DFT results

[r2SCAN] Ga1 Si1 Ti1 [Cmcm], 6 GPa: calculated band gap = 0.00 eV
[vdW-DF-cx] Ca1 F6 Rh1 [R-3]: density of states within about 0.2 eV of the Fermi level = 0.912 states/eV per atom, spin polarisation near the Fermi level = -96.83 %, largest spin moment on one atom = 0.637 μB
[PBEsol+SOC] Co3 V2 [I4/mmm]: density of states within about 0.2 eV of the Fermi level = 1.015 states/eV per atom, largest spin moment on one atom = 1.179 μB, largest orbital moment on one atom, in size = 0.053 μB
[HSE06] C1 Nb1 Ti1 [R3m]: calculated band gap = 0.00 eV